Hf2WN3 [Immm] was studied in HSE06 hybrid DFT, where its lowest optical phonon at the zone centre (negative if imaginary) equals -114.9 cm⁻¹.
Ta4W [#166] was studied in HSE06 hybrid DFT (remark: without LO-TO splitting), where its top optical phonon equals 176 cm-1.
TiNbZn2 [#123] (under uniaxial strain of +2% in the [100] direction, other dimensions fixed) was studied in HSE06 hybrid DFT, where its density of states within about 0.2 eV of the Fermi level equals 0.484 states/eV per atom, its mean Fermi velocity equals 5.088 10⁵ m/s, its energy relative to the unstrained cell equals 3.996 meV/atom and its uniaxial stress, positive in tension equals 4.033 GPa.
Within r2SCAN+D3(BJ), Zr2SSeTe2 [#156] (at p = 1.5 GPa) is found to have a lowest optical phonon at the zone centre (negative if imaginary) of 29.94 cm⁻¹.
Within r2SCAN meta-GGA, TaRh [#11] is found to have a density of states within about 0.2 eV of the Fermi level of 0.619 states/eV per atom, a mean Fermi velocity of 4.955 10⁵ m/s, a Drude plasma energy (mean over directions) of 5.375 eV, a resistivity times mean free path, ρλ (mean over directions) of 9.598 10⁻¹⁶ Ω m² and an energy relative to the P4/mmm structure of 0.05 meV/atom.
Within r2SCAN meta-GGA, CdHg2ZnS4 [Cm] is found to have a volume of 24.1 Å³/atom.
Within DFT (PBEsol), GeTe2 [Fdd2] (+3% biaxial strain in the (001) plane, other dimensions held) is found to have an energy relative to the unstrained cell of 7.617 meV/atom and a mean in-plane stress, positive in tension of 1.067 GPa.
Within RPA@r2SCAN, alpha-PbO2-type GeO2 (remark: doubtful: it includes the strain energy of another functional's geometry) is found to have an energy of formation of -1.84 eV/atom. Experiment gives GeO2 (phase not stated) a formation enthalpy of -138.7 kcal/mol (crystalline).